Simulation summary

| compound | space group | case | method | remark | log₁₀ D (D in m²/s) at 100 °C | log₁₀ D (D in m²/s) at 400 °C | log₁₀ D (D in m²/s) at 800 °C | diffusion E_a (local Arrhenius slope, 400 °C) [eV] | log₁₀ of the diffusivity prefactor in m²/s at 400 °C |
|---|---|---|---|---|---|---|---|---|---|
| TiSi | Pnma, #62 | interstitial argon diffusion, direction of minimum diffusion coefficient: [001] | r²SCAN + harmonic transition-state theory | not checked against measurements; the small cell strains the interstitial, raising its energy; the small cell strains the saddle, raising its energy; the barrier for three-dimensional diffusion is at rougher settings; one hop wasn't confirmed by a DFT saddle, so a barrier may be higher; most of the impurity would be trapped at vacancies, so a measured diffusivity would be lower | -34.5 | -22.0 | -16.3 | 2.06 | -6.6 |
| Ta₄N₃ | I4/mmm, #139 | interstitial hydrogen diffusion, tunneling neglected, along the fastest diffusion direction, which lies in the (001) plane | r²SCAN+rVV10 + harmonic transition-state theory on rescaled r²SCAN geometries and vibrations | not checked against measurements | -46.4 | -28.1 | -19.7 | 3.03 | -5.5 |
| CoSi2 | Fm-3m | B migration by the interstitial mechanism, at rest B takes a site of Co and pushes that atom out | RPBE + harmonic transition-state theory on rescaled r²SCAN geometries and vibrations | not checked against measurements; the lowest interstitial has a host atom off its site, which may take a high barrier to reach; in the undisturbed crystal it would dissolve less, bind to vacancies much more strongly and perhaps move faster; reaching this path from the most stable site may cost more | -34.2 | -21.8 | -16.0 | 2.07 | -6.3 |
| IrO2 | P42/mnm | Cl migration by the interstitial mechanism, at rest Cl takes a site of O and pushes that atom out, in the slowest direction, within the (001) plane | PBEsol + harmonic transition-state theory on rescaled r²SCAN geometries and vibrations | not checked against measurements; one saddle of the network is mostly a move of host atoms, with an assumed prefactor; an unconverged hop may be higher; a lower path may have been missed; most of the impurity would be trapped at vacancies, so a measured diffusivity would be lower; reaching this path from the most stable site may cost more | -17.5 | -13.2 | -11.3 | 0.71 | -7.9 |